Simulation summary

DFT-PBEsol predicts that PbTiO3 perovskite ((111) thin film, +2% in-plane biaxial strain, Cm symmetry) (remark: not checked against measurements) has a total-energy difference (strained minus stress-free cell) of 106.7 meV per formula unit and an average in-plane stress σ_avg (> 0 for tension) of 6.4 GPa.